Simulation summary

| Compound | Space group | System | Theory | Remark | Result |
|---|---|---|---|---|---|
| tetragonal Pt2CuIn | P4/mmm | r2SCAN-relaxed structure | r2SCAN + SOC | - | Fermi velocity averaged over the Fermi surface 7.81 ×10⁵ m/s |
| H loss from CH2CHC* to give CHCHC* and H* on the N-terminated (10-11) facet of epsilon-TaN | - | - | RPBE//rev-vdW-DF2 | not checked against measurements | ΔE of reaction with adsorbates at infinite separation -0.16 eV |
| NH2/O-terminated TiN(111), O filling the next N layer, one in three O bearing H | - | molecular adsorption, coverage 1.08 nm⁻² | r2SCAN+rVV10 | not checked against measurements; an idealized termination; at best metastable, as a reacted form is lower in r2SCAN+rVV10; a bond of the surface opens | ΔE_ads (negative means binding) -2.04 eV |
| O-Ru(EtCp)* on amorphous Ta2O5 (4.7 OH nm⁻²) formed from Ru(EtCp)2 and O-H* by EtCpH elimination | - | reaction Ru(EtCp)* + H2 → RuH(EtCp)* + H* (with that H on an atom that held the fragment), 1.27 nm² surface unit cell, gas-phase pressure of 10 Pa | transition-state theory on ωB97M-V//r2SCAN+rVV10 | not checked against measurements; one patch of a glass that a learned potential made; the adsorbed molecule has a nearly broken bond; the slab has a lower form | kB T² d ln k/dT for the reaction from the adsorbed state at 250 °C 1.38 eV; base-10 logarithm of the unimolecular rate constant from the adsorbed state in s⁻¹ at 250 °C -0.4; log10 of forward reaction events per site per second at 250 °C, disregarding the reverse reaction -6.3 |